DFT results

When MoF6 adsorbed on a full inhibitor layer of bis(dimethylamino)dimethylsilane (bound by SiMe2(NMe2)2 → SiC4H12N* + C2H6N*; 1.3 per nm²) on bare W(110) surface (1.48 nm² surface unit cell) is calculated with r²SCAN+rVV10, the shortest F–W distance between the molecule and the surface (F in the molecule, W in the surface) is 2.08 Å, the vertical distance of the precursor's Mo above the undisturbed layer's highest heavy atom is -0.1 Å and the net charge of the adsorbed molecule by Bader charge analysis is -1.81 e.